With r2SCAN meta-GGA, we obtain for GaZn2Cu2 (C2/m, no. 12) a volume of 13.1 Å³/atom.
Calculations on AuMg2LaGe (I4mm, no. 107) with r2SCAN meta-GGA yield a volume of 22.7 Å³/atom.
Calculations on Ni2CaSi2 (I4/mmm, no. 139) with r2SCAN meta-GGA yield a volume of 15.1 Å³/atom.
With r²SCAN+rVV10, we obtain for PuLiCs2I6 (C2/m, no. 12) a volume of 42.6 Å³/atom.
Calculations on Au6Ca (C2/c, no. 15) with r2SCAN meta-GGA yield a volume of 19.5 Å³/atom.
With r²SCAN+U, we obtain for Np2SrF11 (Ibam, no. 72) a volume of 18.1 Å³/atom.
Calculations on In4Au2PdBa (R-3m, no. 166) with r2SCAN meta-GGA yield a volume of 25.4 Å³/atom.
With r2SCAN meta-GGA, we obtain for Sc4PS3 (Cmmm, no. 65) a volume of 18.0 Å³/atom.